Computed values

## Ge5C in P-1, neutral Ge-site vacancy (site 2 of 5), 24-atom cell, Ge-rich
WC results
remark: doubtful: it includes the strain energy of another functional's geometry
defect formation enthalpy ΔH_f: 2.51 eV

## scandium copper indium oxide ScCu2InO4 in P-3m1, Mg-for-Cu substitution, 12.5% Mg
PBE results
a-axis length: 3.296 Å
lattice constant c: 11.67 Å
⟨d⟩ from the doped site to its 2 NNs: 1.893 Å
volume change per atom: 1.447 %

## Al8Te4SeS3, freestanding sheet
GLLB-SC results
average electron effective mass: 0.54 m_0

## Be3Zn3Se3Te2S in P31m
PBEsol results
average electron effective mass: 0.45 m_0

## FeB in Cmcm, (001) surface, 5.9 Å film
PBEsol results
E_vac − E_F: 5.07 eV
experiment: FeB (Pnma): work function 3.6 eV

## anti-PbCl2-type Cs2Se, neutral Cs-site vacancy (4-fold site), 24-atom cell
PBE results
remark: doubtful: the moment doesn't fit the electron count, so bands are partly filled on this k-mesh
net spin magnetic moment per cell: 0.578 Bohr magnetons
highest spin magnetic moment among all atomic sites: 0.060 Bohr magnetons

## MgZn3Sn2Ge2N8 in P1
PBE results
calculated band gap: 0.97 eV

## Hf2CN in R-3m, neutral C-on-N antisite defect, 28-atom cell
revTPSS results
density of states N(E) averaged over approximately E_F ± 0.4 eV: 0.215 states/eV per atom

## Mn-Fe compound MnFe2 in Fmmm
PBE results
density of states N(E) averaged over approximately E_F ± 0.2 eV: 1.094 states/eV per atom
⟨v_F⟩: 3.090 10⁵ m/s
DOS spin polarization near E_F: 47.87 %
highest spin magnetic moment among all atomic sites: 2.137 Bohr magnetons

## orthorhombic MgSiN2 in Pna21, (100)-oriented surface, 5.3 Å film
PBE+D3 results
electron affinity: 2.49 eV

## quartz (SiO2) in P3221, (0001)-oriented surface, 5.4 Å film
PBEsol results
valence band maximum below the vacuum level: 8.26 eV
experiment: SiO2 (amorphous): ionisation energy 9.4 eV

## ordered MoS1.5Te0.5 in Cm, freestanding sheet, 1 layer
PBE+D3(BJ) results
energy of cleavage: 0.54 J/m²

## Zn6S2Se3Te in Pm
r²SCAN results
calculated widest band gap in the vicinity of the Fermi level: 1.326 eV
calculated E_LUMO − E_HOMO: 1.326 eV

## In2GaSbAs2 in P3m1, neutral Ga-site vacancy (next to 1 As and 3 Sb), 48-atom cell
PBE results
mean radial shift ⟨Δr⟩ of the defect's first neighbours (negative if inward): -0.313 Å
displacement d_max of the most displaced host atom: 0.399 Å

## AlN, (11-20) film, about 8 Å thick, with Ga for the outermost Al
PBE results
⟨d_NN⟩: 1.872 Å
thickness d from the bottommost to the topmost atom: 6.352 Å
nearest-neighbour distance from a substitution site to the rest of the slab: 1.849 Å

## WMoS2Se2 in Cm, freestanding sheet, 2 layers
HSE06@PBE results
remark: doubtful
electron affinity: 3.70 eV

## SiP, sheet
PBE0@PBE results
electron affinity: 3.20 eV

## NbWS3Se, freestanding sheet
LDA results
E_vac − E_F: 6.09 eV

## NbMo3CN3 in P3m1
PBEsol results
density of states N(E) averaged over approximately E_F ± 0.4 eV: 0.370 states/eV per atom

## TaNb2Ge6 in C222
PBE results
mean nearest-neighbour (NN) distance of niobium for a coordination number of 10: 2.812 Å

## tin platinum selenide SnPtSe4 in P2/m, freestanding sheet, 1 layer
PBE+D3(BJ) results
formation energy from the elements: -0.26 eV atom⁻¹

## In3Ga3Sb2As4 in Cm
PET-OMat-S (machine-learned potential) results
mean atomic volume: 28.8 A^3/atom

## Sn3Se2S4 in P-1
LDA results
average electron effective mass: 0.33 m_0

## MoGeSi in I4mm, (110)-oriented surface, 11.6 Å film
PBE results
specific surface energy: 1.91 J/m²

## cobalt silver antimonide CoAgSb2 in P-3m1, (10-10)-oriented surface, 10.4 Å film
LDA results
E_vac − E_F: 4.67 eV

## Tl3ClBr2 in P-6m2, neutral Tl self-interstitial, under -2.4% of biaxial strain in the (0001) plane (on the ordered crystal's own axes), 24-atom cell, from the pure elements
MACE-MPA-0 (machine-learned potential) results
defect formation enthalpy ΔH_f: 0.79 eV

## Bi5SbSeTe8 in Cm, freestanding sheet, 1 layer
PBE+D3(BJ) results
valence band maximum below the vacuum level: 5.20 eV

## zinc-blende AlP, (110)-oriented surface, 7.7 Å film
PBE results
remark: doubtful: it includes the strain energy of another functional's geometry
specific surface energy: 0.89 J/m²

## rhombohedral Bi2Se3 in R-3m, As substituting for Se (3-fold site), 4.76% As
PBE+D3 results
remark: doubtful
net spin magnetic moment per cell: 0.062 Bohr magnetons
highest spin magnetic moment among all atomic sites: 0.006 Bohr magnetons

## tantalum molybdenum selenide TaMoSe4 in Cm, freestanding sheet, 1 layer
MS2 results
remark: doubtful: it includes the strain energy of another functional's geometry
formation energy from the elements: -0.74 eV atom⁻¹

## NaLiSr6Ir2O12 in R32
LDA results
remark: doubtful: it includes the strain energy of another functional's geometry
E_mix (ref. LiSr3IrO6 and NaSr3IrO6, both R-3c): 1.755 meV/atom

## rock-salt InN in Fm-3m
revPBE results
remark: doubtful: the gap is so narrow that the bands may be crossed or inverted
calculated band gap: 0.09 eV
experiment: InN (P63mc): band gap 0.68 eV (300 K, direct)